Computed values

At the rVV10 level, a sheet of PtSe2 (space group R-3m) (5L) shows an energy of cleavage of 0.51 J m⁻². According to DFT (PBEsol), the (110) surface of LiCdBO3 (space group P-1) (8.8 Å film) has a specific surface energy of 0.96 J m⁻². At the DFT (PBEsol) level, a neutral Cd_{i} center in Cd5HgS4Te2 (space group P1) (24-atom supercell) shows a computed largest spacing between adjacent energy levels near the Fermi level of 0.315 eV and a computed HOMO-LUMO gap of 0.315 eV. At the DFT (PBEsol) level, a (10-10)-oriented Sc3Rh4Zn surface (space group R-3m) (thickness t = 5.1 Å) shows a specific surface energy of 2.05 J m⁻². According to r2SCAN+SOC, a sheet of TaGaOCl4 has an E_vac − E_VBM of 7.20 eV. According to r2SCAN meta-GGA, SrMgPt2Zn (space group I-4m2) has a unit-cell parameter a of 4.199 Å, a c lattice constant of 11.62 Å, a D_calc of 9.203 g/cc, a mean nearest-neighbour distance of 2.751 Å and a shortest interatomic distance d_min of 2.626 Å. At the MACE-MPA-0 (machine-learned potential) level, Ir3CuAl4 (space group P4/mmm) shows a softest optical mode frequency at q = 0 (negative if unstable) of 66.28 cm-1. According to r2SCAN meta-GGA, a (001) film of Zr3Se4 (around 12 angstroms thick, outermost selenium swapped out for sulfur) has a WF of 4.72 eV. At the r2SCAN meta-GGA level, Ag3Al7 (space group C2/m) shows a volume of 16.4 Å^3/atom. According to r2SCAN-L, a (1 1 0)-oriented AlVO4 surface (space group Cmcm) (thickness t = 13.6 Å) has an E_vac − E_CBM of 6.31 eV. At the HSE06 hybrid DFT level, a Te_{Br} center (4-fold site) in CsBr3 (space group Pnma) (site fraction 1/24) (remark: doubtful: the cells may differ in a second way, such as a distortion that only some of them made, so their differences needn't come from the stated change) shows an average distance from the dopant site to its 2 nearest neighbors of 2.641 Å. At the r2SCAN meta-GGA level, a (1 1 1)-oriented CuSn2 surface (space group Fm-3m) (thickness t = 14.8 Å) shows a specific surface energy of 0.49 J m⁻².